Computed values

formula & case & theory & remark & distance from the attacked Ta to the leaving O [Å] & distance from the attacked Ta to the molecule's attacking H [Å] & distance from the molecule's attacking H to the transferred H [Å] & distance from the leaving O to the transferred H [Å] \\
\hline
vitreous Ta2O5 & reaction Ta-O + H2 → Ta-H + H-O of one molecule with one Ta-O bond, one 1.95 Å bond taken as typical, in a 145° Ta–O–Ta linkage with 6 O on the attacked Ta and 2 Ta on the leaving-group O, once the product has formed & r2SCAN+rVV10 & a learned potential made the glass; other bonds change too; reducing the cations instead may be far more favourable; the attacked bond doesn't fully break & 2.19 & 1.90 & 3.63 & 1.01 \\